Computed values

Ba2La3Si3O12F in P63/m, (11-21) surface, ending in F (out of LaOF) over half a plane of Ba2La4, O, O, 2 O, O, LaO (out of LaOF) and SiO2 by r²SCAN => filled surface states above valence top 0.49 eV, empty surface states below conduction bottom 1.06 eV, tensile surface stress averaged over directions 0.1 N/m
SrV2O6 in Pnma, (010) surface, ending in SrV2O6 over SrV2O6 by r²SCAN => filled surface states above valence top 0.39 eV, tensile surface stress averaged over directions 1.1 N/m
Gd2GeO5 (001) in P21/c, no. 14, O (out of GdO) termination above Gd, Ge, a half-occupied layer of O, O, O, Gd (out of GdO), GdO, O, O, Gd, Ge, 4 O, Ge, Gd, O, O, GdO and GdO by r²SCAN => filled surface states above valence top 0.83 eV, tensile surface stress averaged over directions 1.6 N/m
Sr3Lu2O6 (103) in I4/mmm, no. 139, Sr termination above 2 O by r²SCAN => filled surface states above valence top 0.23 eV, empty surface states below conduction bottom 1.13 eV, tensile surface stress averaged over directions -0.1 N/m
piemontite (Ca2MnAl2Si3O12(OH)), (10-1) slab, a half-occupied layer of Al termination above O by r2SCAN+U => filled surface states above valence top 0.34 eV, empty surface states below conduction bottom 0.11 eV, tensile surface stress averaged over directions -0.4 N/m
NiO in Fm-3m, (210) surface, ending in NiO over NiO by r2SCAN+U => filled surface states above valence top 0.19 eV, empty surface states below conduction bottom 0.76 eV, tensile surface stress averaged over directions 2.0 N/m
C16H6O8Zn2 (10-1) in C2/c, no. 15, O termination above CO and H by r2SCAN+rVV10 => filled surface states above valence top 1.55 eV, tensile surface stress averaged over directions 0.3 N/m
strontium cobalt tungstate (01-2) in P-1, no. 2, O termination above O by r2SCAN+U => filled surface states above valence top 0.24 eV, tensile surface stress averaged over directions 0.4 N/m